Calculated properties

Compound; Space group; Theory; DOS near EF (about ±0.4 eV) [states/eV per atom]
NaAgF3; Pm-3m; r2SCAN+rVV10; 0.260